First-principles data

PET-OMAD-S (machine-learned potential) predicts that Sn3Se4 (space group No. 12) has a lowest zone-centre optic mode frequency (negative when imaginary) of 54.69 1/cm.

PET-OMAD-S (machine-learned potential) gives α-diplatinum silicide (-2.4% biaxial strain parallel to (100)) a lowest zone-centre optic mode frequency (negative when imaginary) of 158.4 1/cm.

HSE06 gives MoNiAl2 (space group No. 225) (+3% biaxial strain parallel to (001)) a lowest zone-centre optic mode frequency (negative when imaginary) of 170.2 1/cm.

PET-OMAD-S (machine-learned potential) gives HfNbTi2N4 (space group I4/mmm) a lowest zone-centre optic mode frequency (negative when imaginary) of -63.17 1/cm.

GGA-PBEsol gives Ba4Hf3O10 (space group I4/mmm) (+1.5% shear strain between [100] and [001]) a lowest zone-centre optic mode frequency (negative when imaginary) of 50.06 1/cm.

GGA-PBEsol predicts that LuCoH6 (space group R-3m) (+2.25% biaxial strain in the (0001) plane) has a lowest zone-centre optic mode frequency (negative when imaginary) of 48.57 1/cm, a mean electronic dielectric constant ε∞ of 9.443, a static refractive index n(0) averaged over directions of 3.073 and a birefringence Δn (ne − no) of 0.154.

r²SCAN gives CdMg3O4 (space group P-4m2) a lowest zone-centre optic mode frequency (negative when imaginary) of 88.47 1/cm.

GGA-PBEsol gives Mg3Hg4S5Se2 (space group No. 160) a lowest zone-centre optic mode frequency (negative when imaginary) of 16.97 1/cm.

GGA-PBEsol gives IrNiSi2 (space group No. 31) a lowest zone-centre optic mode frequency (negative when imaginary) of 101.2 1/cm.

HSE06 predicts that ordered Zn0.5Cd0.5O (space group No. 123) has a lowest zone-centre optic mode frequency (negative when imaginary) of -106.9 1/cm.

PET-OMat-S (machine-learned potential) gives RuCuNiAl3 (space group No. 156) a lowest zone-centre optic mode frequency (negative when imaginary) of 124.3 1/cm.

SevenNet-l3i5 (machine-learned potential) gives Ag3LuBr6 (space group No. 146) a lowest zone-centre optic mode frequency (negative when imaginary) of 29.81 1/cm.

GGA-PBEsol predicts that TiNH (space group No. 216) (at the lattice parameters of ZrNH) has a lowest zone-centre optic mode frequency (negative when imaginary) of -336.2 1/cm.

HSE06 gives Ag2PbBr4 (space group C2/m) a lowest zone-centre optic mode frequency (negative when imaginary) of 22.10 1/cm.

GGA-PBEsol gives Cd3Zn3S2Te4 (space group P3m1) (+3.38% shear strain between [1-100] and [0001]) a lowest zone-centre optic mode frequency (negative when imaginary) of 19.76 1/cm.

GGA-PBEsol predicts that BaLa3Pd (space group I4mm) has a lowest zone-centre optic mode frequency (negative when imaginary) of -44.07 1/cm.

r²SCAN predicts that magnesium telluride (MgTe) (space group No. 156) has a lowest zone-centre optic mode frequency (negative when imaginary) of 23.95 1/cm, a mean electronic dielectric constant ε∞ of 4.953, a static refractive index n(0) averaged over directions of 2.226 and a birefringence Δn (ne − no) of 0.014.

r²SCAN gives Rb2CdF2I2 (space group No. 139) a lowest zone-centre optic mode frequency (negative when imaginary) of 38.88 1/cm, a mean electronic dielectric constant ε∞ of 3.103, a static refractive index n(0) averaged over directions of 1.761 and a birefringence Δn (ne − no) of 0.140.

HSE06 gives Ti2MoRu (space group No. 123) a lowest zone-centre optic mode frequency (negative when imaginary) of 156.7 1/cm.

GGA-PBEsol predicts that Bi2VSbO8 (space group No. 82) (at 5 GPa) has a lowest zone-centre optic mode frequency (negative when imaginary) of 59.00 1/cm, a mean electronic dielectric constant ε∞ of 6.758, a static refractive index n(0) averaged over directions of 2.600 and a birefringence Δn (ne − no) of -0.097.

GGA-PBEsol predicts that Rb4AuI3 (space group No. 65) (at 2 GPa) has a lowest zone-centre optic mode frequency (negative when imaginary) of 11.34 1/cm, a mean electronic dielectric constant ε∞ of 3.338 and a static refractive index n(0) averaged over directions of 1.827.

r²SCAN gives InGa2Al3P6 (space group P-4m2) (at 1 GPa) (remark: doubtful: differences from other cells or methods may come from unequal k-meshes, smearings or other settings) a lowest zone-centre optic mode frequency (negative when imaginary) of 66.76 1/cm.

GGA-PBEsol gives ordered Si0.5Ge0.125Sn0.375 (space group No. 35) (+4.5% biaxial strain parallel to (001)) a lowest zone-centre optic mode frequency (negative when imaginary) of 56.95 1/cm.

SevenNet-l3i5 (machine-learned potential) predicts that Ge2As2O (space group Cmc21) has a lowest zone-centre optic mode frequency (negative when imaginary) of 46.37 1/cm.